Simulation summary

Q: What does r2SCAN+SOC give for Hf6RuIn2 (P-62m)?
A: The near-Fermi-level density of states (DOS, window half-width ≈ 0.4 eV) is 0.950 states/eV per atom.

Task: estimate the r2SCAN result for Zr substituting for Ta (site 1 of 2) in Ta3V2CN4 (P-6m2) (1 in 12).
Answer: cell length a 2.901 Å, c 13.92 Å, ⟨d⟩ from the doped site to its 6 NNs 2.252 Å and change in cell volume per atom 0.713 %

Q: What does HSE06 give for a neutral Ni vacancy in Ni4AuAl3 (P4/mmm) (32-atom cell)?
A: The near-Fermi-level density of states (DOS, window half-width ≈ 0.4 eV) is 0.350 states/eV per atom.

Q: What does vdW-DF-C09 give for the (101) Y2CoAl4Ge2 surface (I4/mmm) (8.0 Å thick film)?
A: The near-Fermi-level density of states (DOS, window half-width ≈ 0.2 eV) is 0.616 states/eV per atom.

Task: estimate the LDA result for V substituting for Cr (4-fold site) in MgCr5Se8 (I-4m2) (1 in 10) (remark: doubtful: it includes the strain energy of another functional's geometry).
Answer: substitutional energy -0.46 eV

Q: What does LDA give for a neutral Ti-on-Mo antisite (Ti_Mo) (site 4 of 4) in TiMo7 (P4/mmm) (32-atom simulation cell, Mo-rich chemical potentials) (remark: doubtful: it includes the strain energy of another functional's geometry)?
A: The energy of formation is 0.41 eV.

Task: estimate the r2SCAN result for a neutral vacant P site (Va_P) (next to 3 Hf and 6 Ti) in HfTiP (P31m) (27-site supercell).
Answer: mean radial displacement of the defect's first coordination shell (positive outward) -0.071 Å and maximum change in position of a host atom 0.158 Å

Task: estimate the PET-OMat-S (machine-learned potential) result for substitutional Si on the Ge site (Si_Ge) in Ba5Ge2Bi (Fmmm) (substituted fraction x = 1/8).
Answer: substitutional energy 0.49 eV

Q: What does HSE06 give for the (100) Rh3Al surface (I4/mmm) (7.6 Å thick film)?
A: The near-Fermi-level density of states (DOS, window half-width ≈ 0.2 eV) is 0.652 states/eV per atom.

Task: estimate the r2SCAN+D3(BJ)-ATM result for a neutral Zn-on-Cd antisite (Zn_Cd) in CdZn3S2Se2 (Pm) (32-atom supercell, referenced to the pure elements).
Answer: energy of formation -0.25 eV

Q: What does r2SCAN give for a neutral vacant Pd site (Va_Pd) (site 2 of 4) in YNb2Pd9 (P4/mmm) (24-atom supercell, referenced to the pure elements)?
A: The energy of formation is 1.97 eV.

Q: What does HISS give for a neutral F interstitial in MgCu2O4 (I41/amd) (28-atom cell)?
A: The theoretical maximum gap around the Fermi energy is 2.749 eV, the theoretical electronic gap between occupied and empty levels is 2.749 eV, the total magnetization of the cell is 1 μB and the maximum spin magnetic moment on a single atom is 0.741 μB.

Task: estimate the PBEsol result for La4SbSe3 (Pmmm).
Answer: volume per atom 28.9 Å3/atom

Q: What does PBEsol give for a two-dimensional (2D) nanosheet of germanium telluride?
A: The valence band maximum below the vacuum level is 4.38 eV.

Task: estimate the PBEsol result for Y4LuP5 (I4/m).
Answer: theoretical bandgap 0.00 eV

Q: What does HSE06 give for Mg3CdSn2O8 (Imm2)?
A: The cell length a is 6.142 Å, the lattice constant b is 6.297 Å and the c is 8.767 Å.

Q: What does PBEsol give for Cs2AgF4 (I4/mmm)?
A: The near-Fermi-level density of states (DOS, window half-width ≈ 0.2 eV) is 0.445 states/eV per atom.

Task: estimate the PBEsol+D3(BJ) result for Ba4CaInAl5 (P-6m2).
Answer: near-Fermi-level density of states (DOS, window half-width ≈ 0.4 eV) 0.622 states/eV per atom

Task: estimate the r2SCAN result for substitutional Mg on the Ni site (Mg_Ni) in ilmenite nickel titanate (R-3) (substituted fraction x = 1/8) (remark: not the ground state).
Answer: cell length a 5.027 Å, c 13.75 Å, ⟨d⟩ from the doped site to its 6 NNs 2.083 Å and change in cell volume per atom 0.266 %

Task: estimate the PBEsol result for the (0001) MoPt3Pd3 surface (P63/m) (4.5 Å thick film).
Answer: near-Fermi-level density of states (DOS, window half-width ≈ 0.2 eV) 1.218 states/eV per atom

Task: estimate the PBEsol result for Co5Cu2Al7 (P4/mmm).
Answer: cell length a 2.821 Å and c 20.57 Å

Q: What does r2SCAN give for substitutional Bi on the Sn site (Bi_Sn) (site 3 of 3) in ordered Sn0.25Si0.75 (Pm) (substituted fraction x = 1/6)?
A: The near-Fermi-level density of states (DOS, window half-width ≈ 0.4 eV) is 0.190 states/eV per atom.

Task: estimate the r2SCAN result for I substituting for Se in Fr3TeSe (P3) (1 in 6) (remark: doubtful: a missing or small moment may come from starting with too little spin, or none).
Answer: theoretical electronic gap between occupied and empty levels 0.000 eV

Task: estimate the TPSS result for the (001) low-cristobalite beryllium fluoride surface (9.9 Å thick film).
Answer: EA 2.15 eV